Simulation summary

| formula | symmetry | case | functional | result |
|---|---|---|---|---|
| ordered HfSe$_{1.75}$Te$_{0.25}$ | #156 | -3% biaxial strain in the (0001) plane | r2SCAN+D3(BJ) | length of lattice vector a 3.661 angstrom; unit-cell edge length c 25.50 angstrom; ρ$_{calc}$ 7.823 g/cm3; mean NN distance 2.661 angstrom; shortest Se–X distance (X in the first shell) 2.623 angstrom; longest Se–X distance (X = first-shell neighbor) 2.651 angstrom |
| ordered GaP$_{0.6}$As$_{0.4}$ | #5 | - | DFT-r2SCAN | length of lattice vector a 12.37 angstrom; lattice constant b 5.537 angstrom; unit-cell edge length c 8.750 angstrom; ρ$_{calc}$ 4.632 g/cm3; mean NN distance 2.379 angstrom; cell angle beta (conventional cell) 135.0 deg |